{"formula": "alpha-quartz SiO₂", "case": "Ga(Si)–Liᵢ, charge +1, spin 1/2, about C1 symmetry, nucleus: O with 2 Si at 1.59 to 1.64 Å, 2.52 Å from the atom with the most spin", "xc": "r2SCAN on HSE06 geometries", "remark": "HSE06, which gave the structure, may spread the hole too far", "nuclear quadrupole coupling constant of ¹⁷O [MHz]": -4.30, "∫(ρ↑ − ρ↓) dV over the atom's Voronoi cell [electrons]": 0.097}
{"formula": "amorphous In-Zn-O with In:Zn = 1:5", "case": "O atom (bonded to 4 Zn; 3.95 Å from the defect) at interstitial H (charge +1; as a hydroxyl; nearest metals Zn at 2.4 Å, Zn at 2.4 Å, Zn at 2.6 Å, Zn at 2.6 Å and In at 2.7 Å)", "xc": "HSE06 on r2SCAN geometries", "remark": "such values missed their lab check; a learned potential made the glass", "¹⁷O QCC (C_Q) [MHz]": -2.96}
{"formula": "the aqueous cleavage of the Si-N bond of SiF3-NHSi(OH)3 (a cluster model of silicon nitride) by water (helped by H3PO4)", "case": "3 further explicit waters, etchant at 1 mol/L, associative path", "xc": "ωB97M-V/C-PCM//B3LYP-D4", "remark": "this method missed its lab check; the change with temperature is unreliable; ωB97M-V's Si-N barriers are far below those from measured etch rates", "common logarithm of the transition-state theory (TST) rate per bond per second in 1 molar etchant at 80 °C": 4.4, "common logarithm of the transition-state theory (TST) rate per bond per second in 1 molar etchant at 160 °C": 4.9}
{"formula": "the reaction 1/2 [ScI3]2(g) + 7/2 Si2Cl6(g) → ScSi(s) + 3 SiCl4(g) + 3 SiCl3I(g)", "xc": "rev-vdW-DF2", "remark": "this method missed its lab check, putting depositions too far uphill", "E_elec(products) − E_elec(reactants) [eV]": 1.16, "Gibbs free energy change at 200 °C for gaseous reactants and products each at 1 bar [eV]": -0.06, "Gibbs free energy change at 300 °C for gaseous reactants and products each at 1 bar [eV]": -0.28, "Gibbs free energy change at 400 °C for gaseous reactants and products each at 1 bar [eV]": -0.50}
{"formula": "zinc-blende InP", "case": "S(P)–Hᵢ, lowest-energy configuration for each charge state", "xc": "HSE06", "remark": "the pair may not be bound", "relaxation volume in charge state +2 with the Fermi level at the valence band maximum [Å^3]": 18.3, "relaxation volume in charge state +2 with the Fermi level at the conduction band minimum [Å^3]": 46.7, "lower bound over defect orientations of the formation energy change per unit tensile biaxial strain in the (001) plane, charge +2, Fermi level at VBM [meV/%]": -75, "max. slope of formation energy vs. (001) biaxial tensile strain across orientational variants of the defect, q = +2, EF = VBM [meV/%]": -73, "rate of change of the formation energy with uniaxial-stress tensile strain along [110], q = +2, Fermi energy at the valence band edge, lowest value over orientations [meV/%]": -48, "maximum strain derivative of the defect formation energy over orientations, uniaxial tension along [110], charge state +2, Fermi level at the VBM [meV/%]": -24}
{"formula": "wet-chemical Si-H bond oxidation by aqueous H₂O₂ in a Si(SiH₃)(SnH₃)(OH)-H cluster representing SiGeSn", "case": "oxidation by a one-step mechanism, 1 mol dm⁻³ etchant, 3 explicit water molecules added", "xc": "ωB97M-V/SMD//B3LYP-D4", "remark": "this method missed its lab check", "electronic energy of the transition state relative to the separated reactants (Si-O forms, H-O forms, Si-H breaks and O-O breaks) [kJ/mol]": 84.3}
{"formula": "Ga3-coordinated Se that takes the place of an N dangling-bond atom near the interface of SiO₂ deposited on polar-face Al₀.₂₅Ga₀.₇₅N", "case": "d = 1.1 Å into Al₀.₂₅Ga₀.₇₅N, interface 2: N-polar Al₀.₂₅Ga₀.₇₅N(0001̄)/SiO₂", "xc": "HSE06", "remark": "one site in one model", "net spin polarization N↑ − N↓ in charge state 0 [μ_B]": 0.00, "distance from the Se atom to its nearest bonded neighbor, Ga, in the 0 charge state [Å]": 2.279, "intrinsic atomic orbital (IAO) partial charge of Se in charge state 0 [e]": -0.01}
{"formula": "a single Mo adatom at a B step (with a triangular microfacet) of fcc Co(111)", "xc": "transition-state theory on r2SCAN+rVV10 with RPBE's prefactor", "remark": "this method missed its lab check on barriers; the adatom is metastable, as it's lower once it enters or rearranges the surface; functionals disagree on its spin; only a scale, as the barrier is under 3 kT", "periphery-diffusion hopping rate per path along the foot of the step at 250 °C [s⁻¹]": 7.4e+10, "periphery-diffusion hopping rate per path along the foot of the step at 400 °C [s⁻¹]": 1.4e+11}
{"formula": "atomic O on the stepped Ru(10-15) surface", "case": "the most weakly bound atom of an adsorbed layer of 14.8 O atoms/nm² (15 per cell), with the others left on the surface, most stable site", "xc": "rev-vdW-DF2", "maximum displacement d_max of any host atom in response to all O in the supercell [Å]": 0.29, "total host strain energy E_strain from all O atoms in the cell [eV]": 2.30}
{"formula": "zinc-blende Si₀.₅Ge₀.₅", "case": "Ni(Si), ordered alloy, ground-state structure in each charge state", "xc": "HSE06", "remark": "the same atoms are lower as another defect; the spin is unsure; not checked against measurements", "trap level Et − Ev (+1/0) [eV]": 0.05, "pressure coefficient of the (+1/0) transition level relative to the valence band maximum [meV/GPa]": 2, "pressure dependence of the (+1/0) level depth below EC, d(EC − ET)/dP [meV/GPa]": -20}
{"formula": "MgO(100) (clean surface)", "case": "C atom (bonded to H and 2 C, and to Mg of the surface) of intact adsorbed hexafluoroacetylacetone (enol), adsorbed at an areal density of 0.71/nm²", "xc": "PBEsol ΔSCF on r2SCAN+rVV10 geometries", "remark": "not checked against measurements; at best metastable, as a reacted form is lower; a bond of the surface opens", "C 1s XPS chemical shift with respect to gaseous hfacH (C bonded to H and 2 C) [eV]": -3.13}
{"formula": "amorphous In-Zn oxide (In:Zn = 2:1)", "case": "O atom (bonded to 2 In and 2 Zn; 2.97 Å from the defect) at interstitial H (charge -1; as H on metal; nearest metals Zn at 1.6 Å, Zn at 1.7 Å, In at 2.9 Å, In at 3.3 Å and Zn at 3.6 Å)", "xc": "r2SCAN", "remark": "not checked against measurements; a learned potential made the glass; usually not the lowest form at this charge; includes a lasting rearrangement of the glass; without the cell's charged background, about 0.2 eV higher per unit of positive charge; with the core hole its sign may differ", "initial-state O 1s core-level binding energy shift relative to the O average in the defect-free film [eV]": 0.18, "initial-state oxygen 1s core-electron binding energy minus that of the same atom without the defect [eV]": 0.38}
{"formula": "a-SiO₂ (1 OH : 6 Si) with a single Rh interstitial", "case": "total charge 0, sample mean over the set of cells", "xc": "HSE06 on r2SCAN geometries", "remark": "not checked against measurements; the glass is a bond-switching model; a lower path may be missing", "migration barrier over 10 Å from the lowest-energy site [eV]": 1.59}
{"formula": "the reaction cyclo[C(CHCH3)CHCHCHCH]* + O* → cyclo[C(CHCH2)CHCHCHCH]* + OH* on Rh(100)", "xc": "RPBE//rev-vdW-DF2", "remark": "not checked against measurements", "ΔrE for separately adsorbed species [eV]": -0.29}
{"formula": "hafnium oxide (HfO₂)", "case": "Hf knock-on, monoclinic baddeleyite, a < b < c, β = 99°, 7-fold coordinated by O, 192-atom cell at 0 K, recoil about 3° off [010] and 38° from the nearest bond direction, path passing 1.3 Å from the O atom 1.6 Å ahead, single trajectory at 42.8 eV recoil energy", "xc": "r2SCAN molecular dynamics", "displacement of the primary knock-on atom from its lattice site at 92.12 fs [Å]": 3.62, "displacement of the primary knock-on atom from its lattice site at 137.05 fs [Å]": 3.62, "displacement of the primary knock-on atom from its lattice site at 207.14 fs [Å]": 3.23, "displacement of the primary knock-on atom from its lattice site at 311.03 fs [Å]": 3.01, "displacement of the primary knock-on atom from its lattice site at 465.94 fs [Å]": 2.76}
{"formula": "gas-phase abstraction pathway from Ta(CH₃O)₅ + NH₂ to Ta(CH₃O)₄(HCHO) + NH₃", "xc": "ωB97M-V//ωB97X-D3(BJ)", "remark": "this method missed its lab check on transition metals' reaction enthalpies", "ΔH_rxn at 298 K [kJ/mol]": -56.4, "ΔG of reaction at 100 °C and 1 bar [kJ/mol]": -58.3, "ΔG of reaction at 200 °C and 1 bar [kJ/mol]": -59.0, "ΔG of reaction at 300 °C and 1 bar [kJ/mol]": -59.7, "ΔG of reaction at 400 °C and 1 bar [kJ/mol]": -60.4}
{"formula": "cubic ZnS (F-43m) with I on 3.12% of the S sites (8.0×10²⁰ cm⁻³)", "case": "periodic array of neutral dopants, at the undoped r2SCAN lattice, no spin-orbit coupling", "xc": "TASK on r2SCAN geometries", "remark": "not checked against measurements; the sampled k-points may miss some valleys", "EF − EC (undoped host with the same number of electrons in jellium) [eV]": 0.868}
{"formula": "BCl₃ adsorbate on the W-terminated face of bare WC(0001)", "case": "coverage 1.14 per nm², reacted: split into BCl2 (on W) and Cl (on W), 1 B-Cl bond opened", "xc": "vdW-DF2", "remark": "the same calculation in r2SCAN+rVV10 missed its lab check; other products may be lower", "reactive adsorption energy from the gas (negative if exothermic) [eV]": -2.01}
{"formula": "C-substituted t-phase ZrO₂ (space group P42/nmc), 3.12% of anion sites C, 3.12% of O sites vacant for charge compensation", "case": "unstrained Zr₃₂C₂O₆₀ supercell", "xc": "r2SCAN", "remark": "the same calculation in r2SCAN+rVV10 missed its lab check", "energy referenced to the polar Pca21 structure [meV per formula unit]": -3.5}
{"formula": "Hf₀.₅Zr₀.₅O₂(100) thin-film capacitor (tetragonal P42/nmc phase, Ru(0001) electrodes, short-circuited)", "case": "8 cation planes thick, ordered alloy, clamped to the polar phase's lattice, pseudocubic indices, fourfold axis in the plane along the polar phase's long axis, hcp Ru strained to fit the film, abrupt single-domain model", "xc": "RPBE on r2SCAN+rVV10 geometries", "remark": "not checked against measurements; the electrode is strained by up to 5.9%", "magnitude of the out-of-plane electric field in the film [MV/cm]": 0.4}
{"formula": "amorphous In-Ga-O with In:Ga = 1:5", "case": "O atom (neighbours Ga at 1.88 Å (which has 4 O), Ga at 1.88 Å (4 O), Ga at 1.94 Å (4 O); 2.22 Å from the defect) at an O vacancy (charge +2; the missing O was bonded to 2 In and 2 Ga; nearest metals Ga at 1.7 Å, Ga at 2.2 Å, In at 2.5 Å, In at 2.9 Å and Ga at 3.1 Å), 1 eV broadening applied, energy calibrant: measured ZnO peak", "xc": "LAK with a full core hole on r2SCAN geometries", "remark": "not checked against measurements; a learned potential made the glass; includes a lasting rearrangement of the glass", "O K-edge absorption cross section at the 1st of 3 peaks [Mb]": 1.60, "oxygen K-edge photoabsorption cross section at peak 2 of 3 [Mb]": 0.74, "O K-edge XANES intensity at the top of peak 3 of 3 (as a cross section) [Mb]": 0.39}
{"formula": "wurtzite AlN doped with 16.7% Fe on the cation sites", "case": "cell relaxed to zero stress, single Al₄₀Fe₈N₄₈ SQS, all units switched together via the layered hexagonal phase", "xc": "HSE06 on r2SCAN+rVV10 geometries", "remark": "an electronic state is unsure; a structure wasn't relaxed in its final electronic state", "computed VBM–CBM gap (at the transition state) [eV]": 1.92}
{"formula": "Ni at the Σ9 symmetric tilt GB in fcc Cu with boundary plane (114) and tilt axis [11̄0]", "case": "solute in place of Cu, solute density per area 3.69 nm⁻²", "xc": "r2SCAN + Landauer transport", "remark": "this method missed its lab check on pure metals' clean boundaries; a lower structure may exist; the solute hardly binds there; the solute's site lies off the boundary plane; may not be converged", "RA_doped − RA_clean [fΩ m²]": 0.041, "resistance-area product [fΩ m²]": 0.159, "average probability of electron reflection [%]": 15.2, "areal Landauer conductance [×10¹⁵ S/m²]": 0.9604}
{"formula": "H in place of one Al atom in the top plane of the Al/Rh-terminated RhAl(110) surface", "case": "H sits at the side of the vacancy, whose formation is included", "xc": "rev-vdW-DF2", "remark": "this method missed its lab check on pure metals", "H-for-Al substitution energy vs. ½ H₂(g) and bulk Al [eV]": 2.45, "segregation energy relative to the equivalent site 4.3 Å below the surface (negative if this site is favored) [eV]": -0.39}